| crystal | symmetry | case | experiment | functional | remark | result |
|---|---|---|---|---|---|---|
| ZrSe₂ | Pca2₁ | - | - | LDA | - | volume 22.0 Å³ per atom |
| NbScO₄ | Cmmm | - | - | GGA-PBE | - | formation energy -3.17 eV per atom |
| AlGaIn₄As₆ | Cm | - | - | PBEsol+D3(BJ) | doubtful: it includes the strain energy of another functional's geometry | formation energy -0.17 eV per atom |
| InScN2 | I-42d | - | - | SCAN | - | calculated smallest direct gap 2.710 eV |
| alpha-MoNa₂O₄ | - | -0.5% uniaxial strain along [001] | unstrained MoNa2O4 (Fd-3m): optical gap 4.57 eV (absorption edge from [F(R)hv]^2 plot, UV-Vis diffuse reflectance) | HSE06@PBE | - | calculated band gap 6.34 eV |
| Ta2O5 | Pmmn | +2.25% biaxial strain in the (001) plane, other dimensions held | unstrained Ta2O5 (phase not stated): band gap 4.0 eV | GGA-PBEsol | - | calculated band gap 2.05 eV |
| Au2CuSn3 | Cm | - | - | PET-OMat-S (machine-learned potential) | without LO-TO splitting | highest zone-center phonon frequency 206 cm⁻¹ |
| SnSi₃O₈ | Pmm2 | - | - | GGA-PBE | - | mean electron effective mass 0.33 electron masses |